DFT results

Ti2AlN (No. 194), vacancy-assisted Na migration, Al-site substitutional–vacancy pair, vacancy also on the Al site
functional: DFT (r2SCAN)
magnetic moment of Na (at the transition state): 0 μB
relaxation volume (at the transition state): 10.3 Å³
shortest Na-Ti distance (at the transition state): 2.82 Å
shortest Na-Al distance (at the transition state): 2.95 Å